DFT results

At the r2SCAN meta-GGA level, the 193Ir Mössbauer spectrum of Bi₂IrO₈Sc (Cmmm) shows a chemical isomer shift of Ir relative to iridium metal of -0.40 mm/s.